Simulation summary

## cubic Mg3Zn5Ge4 (P-43m)
DFT (LDA) results
mean density of states in a window of roughly ±0.4 eV centred on E_F: 0.161 states/eV per atom
max. Γ phonon freq. (computed cell): 281.4 cm^-1

## monoclinic Hf6Al3CN2 (C2/m)
optB88-vdW results
mean density of states in a window of roughly ±0.4 eV centred on E_F: 0.304 states/eV per atom

## trigonal TaNb2N3 (P31m), using the TaW2N3 cell parameters
r2SCAN+SOC results
mean density of states in a window of roughly ±0.4 eV centred on E_F: 0.294 states/eV per atom

## tetragonal Rh2PdAuNi4Ge4 (I4mm), -0.8% (001) biaxial strain
BLYP results
mean density of states in a window of roughly ±0.4 eV centred on E_F: 0.306 states/eV per atom

## GaAu2Cu9 (P-3m1)
DFT (r2SCAN) results
mean density of states in a window of roughly ±0.4 eV centred on E_F: 0.300 states/eV per atom

## tetragonal BaSr3Ni4Si4 (I4mm), at 3 GPa
r2SCAN+SOC results
mean density of states in a window of roughly ±0.4 eV centred on E_F: 0.667 states/eV per atom

## tetragonal Sc4BiSb3Te4 (I4mm), using the Sc4BiSb3Se4 cell parameters
optB88-vdW results
mean density of states in a window of roughly ±0.4 eV centred on E_F: 0.430 states/eV per atom

## orthorhombic Mg6La4LiAg (Fmm2)
DFT (r2SCAN) results
mean density of states in a window of roughly ±0.4 eV centred on E_F: 0.756 states/eV per atom

## tetragonal Co2VSi3 (P-4m2)
HSEsol results
mean density of states in a window of roughly ±0.4 eV centred on E_F: 0.319 states/eV per atom

## orthorhombic MoTaNbAl9 (Fmm2)
hybrid DFT (HSE06) results
mean density of states in a window of roughly ±0.4 eV centred on E_F: 0.257 states/eV per atom

## monoclinic Sn2Ge4Si3C3 (Cm)
optPBE-vdW results
mean density of states in a window of roughly ±0.4 eV centred on E_F: 0.179 states/eV per atom
mixing enthalpy with respect to P3m1 Ge2SiC and P3m1 Sn2SiC: 11.08 meV per atom

## tetragonal Ru2Ni4Al3Ge3 (I4/mmm)
hybrid DFT (HSE06) results
mean density of states in a window of roughly ±0.4 eV centred on E_F: 0.264 states/eV per atom
polycrystalline shear modulus in the Voigt-Reuss-Hill approximation: 72.51 GPa
polycrystalline Young's modulus (Hill): 192.9 GPa
max. Γ phonon freq. (computed cell): 344.8 cm^-1
Poisson's ratio (Voigt–Reuss–Hill average): 0.331
polycrystalline longitudinal sound velocity: 5.890 km s⁻¹

## tetragonal Ti3ZnAlIn (I4/mmm)
DFT (PBEsol) results
mean density of states in a window of roughly ±0.4 eV centred on E_F: 0.915 states/eV per atom
polycrystalline shear modulus in the Voigt-Reuss-Hill approximation: 59.42 GPa
polycrystalline Young's modulus (Hill): 152.5 GPa
max. Γ phonon freq. (computed cell): 294.1 cm^-1
mixing enthalpy with respect to P4/mmm Ti3ZnAl2 and P4/mmm Ti3ZnIn2: 9.761 meV per atom
Poisson's ratio (Voigt–Reuss–Hill average): 0.283

## Ca3Zn2Ga (P4/mmm)
DFT (r2SCAN) results
mean density of states in a window of roughly ±0.4 eV centred on E_F: 0.542 states/eV per atom

## VRuPtAu (Pmmm)
AM05 results
mean density of states in a window of roughly ±0.4 eV centred on E_F: 1.023 states/eV per atom
degree of spin polarisation around E_F: 40.96 %
maximum site-projected spin moment: 0.869 μ_B

## 1T-ZrTe2 (P-3m1)
OFR2 results
mean density of states in a window of roughly ±0.4 eV centred on E_F: 0.278 states/eV per atom